anatase TiO2 with 1 Sb for Ti and 1 N for O in 16 formula units, lowest arrangement found, stress-free, space group Pm, the ideal anatase cell's axes a ≤ b
functional: DFT-LDA
remark: the same calculation in r2SCAN+rVV10 missed its lab check
soft phonon frequency for polarization along a: 249 cm-1
b-axis soft-mode frequency: 247 cm-1
soft-mode frequency along the c axis: 328 cm-1
a-axis soft-mode contribution normalized to the a-axis ionic dielectric constant: 0.56
soft-mode fraction of the ionic dielectric constant along b: 0.61
ratio of the soft-mode dielectric strength to the ionic permittivity along c: 0.11

perovskite GdScO3, (110) film at +2% biaxial strain, space group Pnma, pseudocubic axes a ≤ b
functional: DFT (PBEsol)
remark: the same calculation in r2SCAN+rVV10 missed its lab check; r2SCAN+rVV10 missed a lab check of how strain shifts anatase's soft mode
soft phonon frequency for polarization along a: 171 cm-1
b-axis soft-mode frequency: 171 cm-1
soft-mode frequency along the c axis: 133 cm-1
a-axis soft-mode contribution normalized to the a-axis ionic dielectric constant: 0.26
soft-mode fraction of the ionic dielectric constant along b: 0.26
ratio of the soft-mode dielectric strength to the ionic permittivity along c: 0.55

perovskite CaTiO3 with 1 Bi for Ca and 1 Na for Ca in 8 formula units, lowest arrangement found, stress-free, space group Pm, pseudocubic axes a ≤ b ≤ c
functional: DFT (PBEsol)
remark: the same calculation in r2SCAN+rVV10 missed its lab check; the perovskite cell's tilts and polarity may come from its cation order; the cell is polar, so this may be a frozen ferroelectric's response
soft phonon frequency for polarization along a: 61 cm-1
b-axis soft-mode frequency: 69 cm-1
soft-mode frequency along the c axis: 69 cm-1
a-axis soft-mode contribution normalized to the a-axis ionic dielectric constant: 0.30
soft-mode fraction of the ionic dielectric constant along b: 0.40
ratio of the soft-mode dielectric strength to the ionic permittivity along c: 0.17

perovskite BaZrO₃ supercell of 8 formula units with 1 Ba replaced by Zr and another 1 Ba removed, most favourable arrangement found, vanishing stress tensor, Pmm2, pseudocubic setting with a ≤ b ≤ c
functional: r2SCAN+rVV10
remark: this method missed its lab check; the cell is polar, so this may be a frozen ferroelectric's response
soft phonon frequency for polarization along a: 236 cm-1
b-axis soft-mode frequency: 223 cm-1
soft-mode frequency along the c axis: 69 cm-1
a-axis soft-mode contribution normalized to the a-axis ionic dielectric constant: 0.19
soft-mode fraction of the ionic dielectric constant along b: 0.24
ratio of the soft-mode dielectric strength to the ionic permittivity along c: 0.17

Bi–K co-substituted SrZrO₃ perovskite, 1 Bi + 1 K on Sr sites in a 8-f.u. cell, cell relaxed to zero stress, most favorable configuration found, in space group Pm, pseudocubic coordinate system with a ≤ b ≤ c
functional: DFT-LDA
remark: the same calculation in r2SCAN+rVV10 missed its lab check; functionals give different space groups; the cell is polar, so this may be a frozen ferroelectric's response
soft phonon frequency for polarization along a: 42 cm-1
b-axis soft-mode frequency: 55 cm-1
soft-mode frequency along the c axis: 61 cm-1
a-axis soft-mode contribution normalized to the a-axis ionic dielectric constant: 0.30
soft-mode fraction of the ionic dielectric constant along b: 0.22
ratio of the soft-mode dielectric strength to the ionic permittivity along c: 0.14

(001)-oriented SrTiO₃/CaTiO₃ perovskite superlattice, 1/3 superlattice, fully relaxed, space group Pmc2₁, pseudocubic axes with a ≤ b
functional: DFT (PBEsol)
remark: the same calculation in r2SCAN+rVV10 missed its lab check; omits the quantum motion that keeps real SrTiO3 non-polar
soft phonon frequency for polarization along a: 68 cm-1
b-axis soft-mode frequency: 68 cm-1
soft-mode frequency along the c axis: 67 cm-1
a-axis soft-mode contribution normalized to the a-axis ionic dielectric constant: 0.26
soft-mode fraction of the ionic dielectric constant along b: 0.26
ratio of the soft-mode dielectric strength to the ionic permittivity along c: 0.96

TiO₂ in the rutile structure with Ti partially replaced by Al and Mo (2 and 1, respectively, in 8 formula units), lowest-energy config. found, stress = 0, s.g. Imm2, ideal-rutile axes a ≤ b
functional: DFT-LDA
remark: the same calculation in r2SCAN+rVV10 missed its lab check; functionals give different space groups; the cell is polar, so this may be a frozen ferroelectric's response; undoped rutile TiO2 comes out much too soft
soft phonon frequency for polarization along a: 76 cm-1
b-axis soft-mode frequency: 76 cm-1
soft-mode frequency along the c axis: 137 cm-1
a-axis soft-mode contribution normalized to the a-axis ionic dielectric constant: 0.61
soft-mode fraction of the ionic dielectric constant along b: 0.61
ratio of the soft-mode dielectric strength to the ionic permittivity along c: 0.13

(Sr, Zr) co-substituted perovskite BaTiO₃ (1 Sr on Ba sites and 1 Zr on Ti sites per 8 formula units), unstressed R3m structure, one quasi-random configuration, a ≤ b ≤ c in pseudocubic notation
functional: r2SCAN+rVV10
remark: this method missed its lab check; the cell is polar, so this may be a frozen ferroelectric's response
soft phonon frequency for polarization along a: 238 cm-1
b-axis soft-mode frequency: 238 cm-1
soft-mode frequency along the c axis: 238 cm-1
a-axis soft-mode contribution normalized to the a-axis ionic dielectric constant: 0.36
soft-mode fraction of the ionic dielectric constant along b: 0.36
ratio of the soft-mode dielectric strength to the ionic permittivity along c: 0.36

TiO₂ (anatase, 16 f.u.) with Ti partially replaced by 3 P and 1 Li, lowest-energy config. found, stress σ = 0, s.g. P1, ideal anatase axes a ≤ b
functional: r2SCAN+rVV10
remark: this method missed its lab check
soft phonon frequency for polarization along a: 140 cm-1
b-axis soft-mode frequency: 115 cm-1
soft-mode frequency along the c axis: 318 cm-1
a-axis soft-mode contribution normalized to the a-axis ionic dielectric constant: 0.09
soft-mode fraction of the ionic dielectric constant along b: 0.11
ratio of the soft-mode dielectric strength to the ionic permittivity along c: 0.08

La–K co-substituted CaTiO₃ perovskite, 1 La + 1 K on Ca sites in a 8-f.u. cell, lowest arrangement found, stress-free, space group R3, pseudocubic axes a ≤ b ≤ c
functional: r2SCAN+rVV10
remark: this method missed its lab check; the perovskite cell's tilts and polarity may come from its cation order; the cell is polar, so this may be a frozen ferroelectric's response
soft phonon frequency for polarization along a: 52 cm-1
b-axis soft-mode frequency: 52 cm-1
soft-mode frequency along the c axis: 52 cm-1
a-axis soft-mode contribution normalized to the a-axis ionic dielectric constant: 0.65
soft-mode fraction of the ionic dielectric constant along b: 0.65
ratio of the soft-mode dielectric strength to the ionic permittivity along c: 0.65

(Na, F) co-substituted perovskite SrHfO₃ (1 Na on Sr sites and 1 F on O sites per 8 formula units), cell relaxed to zero stress, most favorable configuration found, in space group Pm, pseudocubic coordinate system with a ≤ b ≤ c
functional: DFT-LDA
remark: the same calculation in r2SCAN+rVV10 missed its lab check
soft phonon frequency for polarization along a: 189 cm-1
b-axis soft-mode frequency: 134 cm-1
soft-mode frequency along the c axis: 229 cm-1
a-axis soft-mode contribution normalized to the a-axis ionic dielectric constant: 0.15
soft-mode fraction of the ionic dielectric constant along b: 0.19
ratio of the soft-mode dielectric strength to the ionic permittivity along c: 0.13

perovskite BaZrO3 with 1 Sc for Zr and 1 interstitial H in 8 formula units, lowest arrangement found, stress-free, space group Pm, pseudocubic axes a ≤ b ≤ c
functional: DFT (PBEsol)
remark: the same calculation in r2SCAN+rVV10 missed its lab check
soft phonon frequency for polarization along a: 109 cm-1
b-axis soft-mode frequency: 99 cm-1
soft-mode frequency along the c axis: 120 cm-1
a-axis soft-mode contribution normalized to the a-axis ionic dielectric constant: 0.23
soft-mode fraction of the ionic dielectric constant along b: 0.37
ratio of the soft-mode dielectric strength to the ionic permittivity along c: 0.11

(001)-oriented BaTiO₃/BaSnO₃ perovskite superlattice, 3 and 1 cation planes in turn, stress-free, space group Amm2, pseudocubic axes a ≤ b
functional: r2SCAN+rVV10
remark: this method missed its lab check; the cell is polar, so this may be a frozen ferroelectric's response
soft phonon frequency for polarization along a: 172 cm-1
b-axis soft-mode frequency: 172 cm-1
soft-mode frequency along the c axis: 159 cm-1
a-axis soft-mode contribution normalized to the a-axis ionic dielectric constant: 0.13
soft-mode fraction of the ionic dielectric constant along b: 0.13
ratio of the soft-mode dielectric strength to the ionic permittivity along c: 0.18

TiO₂ (anatase, 16 f.u.) with Ti partially replaced by 1 Y and 1 Sb, lowest-energy config. found, stress σ = 0, s.g. C2, ideal anatase axes a ≤ b
functional: r2SCAN+rVV10
remark: this method missed its lab check; the cell is polar, so this may be a frozen ferroelectric's response
soft phonon frequency for polarization along a: 245 cm-1
b-axis soft-mode frequency: 245 cm-1
soft-mode frequency along the c axis: 307 cm-1
a-axis soft-mode contribution normalized to the a-axis ionic dielectric constant: 0.18
soft-mode fraction of the ionic dielectric constant along b: 0.18
ratio of the soft-mode dielectric strength to the ionic permittivity along c: 0.20

TiO₂ (anatase, 16 f.u.) with Ti partially replaced by 1 Lu and 1 Ta, lowest-energy configuration found, zero stress, space group Pm, axes of the ideal anatase cell with a ≤ b
functional: DFT-LDA
remark: the same calculation in r2SCAN+rVV10 missed its lab check
soft phonon frequency for polarization along a: 28 cm-1
b-axis soft-mode frequency: 99 cm-1
soft-mode frequency along the c axis: 314 cm-1
a-axis soft-mode contribution normalized to the a-axis ionic dielectric constant: 0.62
soft-mode fraction of the ionic dielectric constant along b: 0.16
ratio of the soft-mode dielectric strength to the ionic permittivity along c: 0.16

perovskite-phase BaZrO₃ with 2 niobium substituted for zirconium and 1 barium vacancy for every 8 formula units, zero-stress geometry in R3̄m, lowest-energy atomic arrangement found, axes chosen so that apc ≤ bpc ≤ cpc
functional: r2SCAN+rVV10
remark: this method missed its lab check
soft phonon frequency for polarization along a: 82 cm-1
b-axis soft-mode frequency: 82 cm-1
soft-mode frequency along the c axis: 82 cm-1
a-axis soft-mode contribution normalized to the a-axis ionic dielectric constant: 0.11
soft-mode fraction of the ionic dielectric constant along b: 0.11
ratio of the soft-mode dielectric strength to the ionic permittivity along c: 0.11

NaCl-type MgO–CaO superlattice with (111) orientation, stress-free R3̄m phase, 2/2 cation-plane repeat, referred to the pseudocubic cell with a ≤ b ≤ c
functional: r2SCAN+rVV10
remark: this method missed its lab check
soft phonon frequency for polarization along a: 302 cm-1
b-axis soft-mode frequency: 302 cm-1
soft-mode frequency along the c axis: 302 cm-1
a-axis soft-mode contribution normalized to the a-axis ionic dielectric constant: 0.30
soft-mode fraction of the ionic dielectric constant along b: 0.30
ratio of the soft-mode dielectric strength to the ionic permittivity along c: 0.30

rutile TiO2 with 2 Ga for Ti and 2 interstitial Li in 8 formula units, lowest arrangement found, stress-free, space group C2, the ideal rutile cell's axes a ≤ b
functional: DFT-LDA
remark: the same calculation in r2SCAN+rVV10 missed its lab check; functionals give different forms of the rutile cell; undoped rutile TiO2 comes out much too soft
soft phonon frequency for polarization along a: 139 cm-1
b-axis soft-mode frequency: 210 cm-1
soft-mode frequency along the c axis: 109 cm-1
a-axis soft-mode contribution normalized to the a-axis ionic dielectric constant: 0.15
soft-mode fraction of the ionic dielectric constant along b: 0.60
ratio of the soft-mode dielectric strength to the ionic permittivity along c: 0.11

perovskite BaTiO3 with 1 In for Ti and 1 Nb for Ti in 8 formula units, lowest arrangement found, stress-free, space group Cm, pseudocubic axes a ≤ b ≤ c
functional: r2SCAN+rVV10
remark: this method missed its lab check; the cell is polar, so this may be a frozen ferroelectric's response
soft phonon frequency for polarization along a: 116 cm-1
b-axis soft-mode frequency: 116 cm-1
soft-mode frequency along the c axis: 170 cm-1
a-axis soft-mode contribution normalized to the a-axis ionic dielectric constant: 0.12
soft-mode fraction of the ionic dielectric constant along b: 0.12
ratio of the soft-mode dielectric strength to the ionic permittivity along c: 0.24

8-formula-unit perovskite BaZrO₃ cell containing 1 Ga and 1 Nb in place of Zr atoms, zero-stress geometry in C2/m, lowest-energy atomic arrangement found, axes chosen so that apc ≤ bpc ≤ cpc
functional: DFT (PBEsol)
remark: the same calculation in r2SCAN+rVV10 missed its lab check
soft phonon frequency for polarization along a: 103 cm-1
b-axis soft-mode frequency: 103 cm-1
soft-mode frequency along the c axis: 46 cm-1
a-axis soft-mode contribution normalized to the a-axis ionic dielectric constant: 0.26
soft-mode fraction of the ionic dielectric constant along b: 0.26
ratio of the soft-mode dielectric strength to the ionic permittivity along c: 0.61

S-substituted anatase TiO₂ (1 S on O sites per 16 formula units), stress-free, space group Pm, the ideal anatase cell's axes a ≤ b
functional: DFT-LDA
remark: the same calculation in r2SCAN+rVV10 missed its lab check; functionals give different space groups; the cell is polar, so this may be a frozen ferroelectric's response
soft phonon frequency for polarization along a: 247 cm-1
b-axis soft-mode frequency: 54 cm-1
soft-mode frequency along the c axis: 343 cm-1
a-axis soft-mode contribution normalized to the a-axis ionic dielectric constant: 0.14
soft-mode fraction of the ionic dielectric constant along b: 0.23
ratio of the soft-mode dielectric strength to the ionic permittivity along c: 0.66

8-formula-unit perovskite BaZrO₃ cell containing 1 In and 1 Nb in place of Zr atoms, zero-stress geometry in P1̄, lowest-energy atomic arrangement found, axes chosen so that apc ≤ bpc ≤ cpc
functional: DFT-LDA
remark: the same calculation in r2SCAN+rVV10 missed its lab check; its symmetry isn't settled
soft phonon frequency for polarization along a: 101 cm-1
b-axis soft-mode frequency: 112 cm-1
soft-mode frequency along the c axis: 101 cm-1
a-axis soft-mode contribution normalized to the a-axis ionic dielectric constant: 0.37
soft-mode fraction of the ionic dielectric constant along b: 0.33
ratio of the soft-mode dielectric strength to the ionic permittivity along c: 0.24

TiO₂ (anatase, 16 f.u.) with Ti partially replaced by 2 Y and 1 W, lowest-energy config. found, stress σ = 0, s.g. P1, ideal anatase axes a ≤ b
functional: DFT-LDA
remark: the same calculation in r2SCAN+rVV10 missed its lab check; the cell is polar, so this may be a frozen ferroelectric's response
soft phonon frequency for polarization along a: 245 cm-1
b-axis soft-mode frequency: 249 cm-1
soft-mode frequency along the c axis: 287 cm-1
a-axis soft-mode contribution normalized to the a-axis ionic dielectric constant: 0.25
soft-mode fraction of the ionic dielectric constant along b: 0.41
ratio of the soft-mode dielectric strength to the ionic permittivity along c: 0.10

perovskite SrHfO3 with 2 Na for Sr and 1 O vacancy in 8 formula units, lowest arrangement found, stress-free, space group Pm, pseudocubic axes a ≤ b ≤ c
functional: r2SCAN+rVV10
remark: this method missed its lab check; its force constants are noisier than usual
soft phonon frequency for polarization along a: 72 cm-1
b-axis soft-mode frequency: 211 cm-1
soft-mode frequency along the c axis: 95 cm-1
a-axis soft-mode contribution normalized to the a-axis ionic dielectric constant: 0.12
soft-mode fraction of the ionic dielectric constant along b: 0.10
ratio of the soft-mode dielectric strength to the ionic permittivity along c: 0.12

TiO₂ (anatase, 12 f.u.) with Ti partially replaced by 2 Zn and 4 Sb, lowest arrangement found, stress-free, space group Cc, the ideal anatase cell's axes a ≤ b
functional: r2SCAN+rVV10
remark: this method missed its lab check
soft phonon frequency for polarization along a: 264 cm-1
b-axis soft-mode frequency: 100 cm-1
soft-mode frequency along the c axis: 380 cm-1
a-axis soft-mode contribution normalized to the a-axis ionic dielectric constant: 0.31
soft-mode fraction of the ionic dielectric constant along b: 0.14
ratio of the soft-mode dielectric strength to the ionic permittivity along c: 0.20

TiO₂ (anatase, 16 f.u.) with Ti partially replaced by 1 Mg and 2 Sb, lowest-energy config. found, stress σ = 0, s.g. C2, ideal anatase axes a ≤ b
functional: r2SCAN+rVV10
remark: this method missed its lab check
soft phonon frequency for polarization along a: 257 cm-1
b-axis soft-mode frequency: 257 cm-1
soft-mode frequency along the c axis: 322 cm-1
a-axis soft-mode contribution normalized to the a-axis ionic dielectric constant: 0.18
soft-mode fraction of the ionic dielectric constant along b: 0.18
ratio of the soft-mode dielectric strength to the ionic permittivity along c: 0.28

NaCl-type MgO–ZnO superlattice with (001) orientation, P4/mmm phase, stress-free 3/1 cation-layer sequence, a ≤ b along the pseudocubic axes
functional: r2SCAN+rVV10
remark: this method missed its lab check
soft phonon frequency for polarization along a: 362 cm-1
b-axis soft-mode frequency: 362 cm-1
soft-mode frequency along the c axis: 242 cm-1
a-axis soft-mode contribution normalized to the a-axis ionic dielectric constant: 0.71
soft-mode fraction of the ionic dielectric constant along b: 0.71
ratio of the soft-mode dielectric strength to the ionic permittivity along c: 0.20

RP-type layered perovskite Sr₄Sn₃O₁₀, SG P21/c, stress = 0, ideal RP axes a ≤ b
functional: DFT-LDA
remark: the same calculation in r2SCAN+rVV10 missed its lab check; the Ruddlesden-Popper cell can't hold tilts that may lower it
soft phonon frequency for polarization along a: 234 cm-1
b-axis soft-mode frequency: 234 cm-1
soft-mode frequency along the c axis: 158 cm-1
a-axis soft-mode contribution normalized to the a-axis ionic dielectric constant: 0.09
soft-mode fraction of the ionic dielectric constant along b: 0.09
ratio of the soft-mode dielectric strength to the ionic permittivity along c: 0.21

perovskite-phase BaZrO₃ with 1 tungsten substituted for zirconium and 1 barium vacancy for every 8 formula units, zero-stress geometry in R3m, lowest-energy atomic arrangement found, axes chosen so that apc ≤ bpc ≤ cpc
functional: r2SCAN+rVV10
remark: this method missed its lab check
soft phonon frequency for polarization along a: 120 cm-1
b-axis soft-mode frequency: 120 cm-1
soft-mode frequency along the c axis: 120 cm-1
a-axis soft-mode contribution normalized to the a-axis ionic dielectric constant: 0.14
soft-mode fraction of the ionic dielectric constant along b: 0.14
ratio of the soft-mode dielectric strength to the ionic permittivity along c: 0.14

perovskite BaTiO3 with 4 K for Ba and 4 Ta for Ti in 8 formula units, one quasi-random cell, stress-free, space group Cc, pseudocubic axes a ≤ b ≤ c
functional: r2SCAN+rVV10
remark: this method missed its lab check; the cell is polar, so this may be a frozen ferroelectric's response
soft phonon frequency for polarization along a: 105 cm-1
b-axis soft-mode frequency: 138 cm-1
soft-mode frequency along the c axis: 138 cm-1
a-axis soft-mode contribution normalized to the a-axis ionic dielectric constant: 0.28
soft-mode fraction of the ionic dielectric constant along b: 0.15
ratio of the soft-mode dielectric strength to the ionic permittivity along c: 0.15

(In, F) co-substituted perovskite CaTiO₃ (1 In on Ti sites and 1 F on O sites per 8 formula units), stress-free P1 cell, most stable ordering found, pseudocubic frame with a ≤ b ≤ c
functional: DFT (PBEsol)
remark: the same calculation in r2SCAN+rVV10 missed its lab check; functionals disagree on how polar it is; the cell is polar, so this may be a frozen ferroelectric's response
soft phonon frequency for polarization along a: 89 cm-1
b-axis soft-mode frequency: 80 cm-1
soft-mode frequency along the c axis: 89 cm-1
a-axis soft-mode contribution normalized to the a-axis ionic dielectric constant: 0.28
soft-mode fraction of the ionic dielectric constant along b: 0.38
ratio of the soft-mode dielectric strength to the ionic permittivity along c: 0.12